Calculated properties

| formula | symmetry | system | functional | remark | result |
|---|---|---|---|---|---|
| hafnium zirconate (HfZrO4) | No. 7 | La_Zr-Ga_Hf pair, polar orthorhombic phase, Hf and Zr in alternate (001) planes, charge -1, spin 1/2, about C1 symmetry, nucleus: O with 1 Hf at 2.12 Å, 1 O at 2.13 Å and 2 Zr at 2.15 to 2.19 Å, with the most spin | hybrid DFT (HSE06) | this charge is never the stable one | isotropic ¹⁷O hyperfine coupling a -69.5 MHz; axial ¹⁷O hyperfine coupling b (A∥ = a + 2b) -83.2 MHz; quadrupole coupling eQVzz/h of ¹⁷O -7.51 MHz; field-gradient asymmetry η 0.24; net spin on the atom (in its Voronoi cell) 0.505 electrons; net s spin on the atom (in its PAW sphere) 0.012 electrons |
| polar o-ZrO2 co-doped on the cation sublattice with Sc (9.38%) and V (9.38%) | - | stress-free, one quasi-random Zr26Sc3V3O64 cell, uniform polarization reversal through the tetragonal structure | DFT (r2SCAN) | not checked against measurements | energy of the reversed state relative to the start, with the dopants left in place -1.0 meV per formula unit; spontaneous polarization (half the charge switched along c) 40.7 μC/cm² |
| zero-bias junction of w-Al0.67Sc0.33N(0001) with Ti-terminated TiN(111) on both sides | - | 8 cation planes thick, ordered alloy with zigzag chains of the rarer cation, rock-salt TiN strained to fit the film, single domain, with Y in place of all the outermost cations at its top interface, at the top electrode | LDA on r2SCAN+rVV10 geometries | the same calculation in r2SCAN+rVV10 missed its lab check; the electrode is strained by up to 5.6%; an interface reacted; carriers spilled into the film in r2SCAN+rVV10, so barriers and fields reflect a pinned band edge, not the interface; includes any change in the interface's bonding | change in the electron barrier on polarization switching (pointing away from the electrode minus toward it) -1.51 eV |
| amorphous form of Ga2O3 | - | O atom (bonded to 3 Ga; 2.48 Å from the defect) at an O vacancy holding one H (charge +1; as H on metal; the missing O was bonded to 3 Ga; nearest metals Ga at 1.9 Å, Ga at 2.1 Å, Ga at 2.1 Å, Ga at 3.0 Å and Ga at 3.2 Å) | HSE06 on r2SCAN geometries | such values missed their lab check; a learned potential made the glass | quadrupole coupling C_Q of ¹⁷O 4.61 MHz |
| additional ruthenium atom in the amorphous TiSi2O6 matrix | - | mean over cells' lowest sites | HSE06 on r2SCAN geometries | not checked against measurements; a learned potential made the glass; an electronic state is unsure | transition level above valence band (0/-1) 4.60 eV |
| HCHO adsorbed on Ir(111) precovered with 1.9 (EtCp) per nm² | - | 1.61 nm² cell | rev-vdW-DF2 | this method missed its lab check on clean surfaces; an adsorbed state may be short-lived; the clean surface's cell may differ in width | change in adsorption energy from the clean surface (positive if weaker) 0.07 eV |
| hexagonal La2O3 | P-3m1 | Sr on La's site next to a vacancy of O, in its lowest form at each charge | DFT (r2SCAN) | the supercell may bias an open shell's anisotropy; not checked against measurements | slope of the formation energy with tensile biaxial strain in the (001) plane (charge 0) -92 meV/%; slope of the formation energy with tensile strain under uniaxial stress along [100] (charge 0, minimum over orientations) -26 meV/%; slope of the formation energy with tensile strain under uniaxial stress along [100] (charge 0, maximum over orientations) -14 meV/% |
| amorphous multicomponent oxide with In, Ga and Zn cations in a mole ratio of 4:1:1 | - | In atom (with a share of the trapped electrons; neighbours O at 2.15, 2.20, 2.26, 2.37 and 2.51 Å; nearest metal Ga at 2.81 Å; 1.71 Å from the defect) at an O vacancy with one H 2.6 Å away (charge -1; as H on metal; the missing O was bonded to 3 In and 1 Zn; the metals nearest to the vacant site are Ga at 1.7 Å, In at 1.7 Å, In at 2.5 Å, In at 2.9 Å and Zn at 3.2 Å) | r2SCAN ΔSCF | not checked against measurements; a learned potential made the glass; metals trap two of the electrons, and in HSE06 such forms are almost never as stable as charge +1; without the cell's charged background, about 0.2 eV higher per unit of positive charge | core-level In 3d binding-energy shift (relative to its element's mean in the defect-free film) -0.31 eV |
| C2H4 adsorption on GaN(0001) covered by OH on 0.75 and H2O on 0.25 of the top Ga atoms | - | coverage 0.95 per nm², intact | ωB97M-V//r2SCAN+rVV10 | not checked against measurements; the slab has an unscreened polarization field; the surface is metastable, as it has a lower form | adsorption energy (negative if bound) -0.27 eV |
| amorphous In-Zn oxide (In:Zn = 1:3) | - | 9 O atoms (those within 4 Å of the defect) at an O vacancy (charge +2; the missing O was bonded to 2 In and 2 Zn; nearest metals Zn at 2.1 Å, Zn at 2.5 Å, In at 2.5 Å, Zn at 2.9 Å and In at 2.9 Å) | DFT (r2SCAN) | not checked against measurements; a learned potential made the glass; includes a lasting rearrangement of the glass; without the cell's charged background, about 0.2 eV higher per unit of positive charge | mean initial-state O 1s binding-energy shift (relative to the same atoms without the defect) 0.19 eV |
| a-Ga-Zn-O (cation ratio Ga:Zn = 1:5) | - | O atom (bonded to 1 Ga and 3 Zn; 2.77 Å from the defect) at interstitial H (charge +1; as a hydroxyl; nearest metals Zn at 2.3 Å, Zn at 2.3 Å, Zn at 2.4 Å, Zn at 2.6 Å and Zn at 2.9 Å) | HSE06 on r2SCAN geometries | such values missed their lab check; a learned potential made the glass | quadrupole coupling C_Q of ¹⁷O -3.36 MHz |
| zinc-blende GaP | F-43m | Ga on P's site, charge 0, spin 1, about C3v symmetry, nucleus: P with 4 Ga at 2.33 to 2.36 Å, 4.0 Å from the atom with the most spin, mean of 3 alike | DD-PBE0 on HSE06 geometries | the ground state is unsure; the isotropic part lacks core polarization | isotropic ³¹P hyperfine coupling a 6.37 MHz; axial ³¹P hyperfine coupling b (A∥ = a + 2b) 4.62 MHz |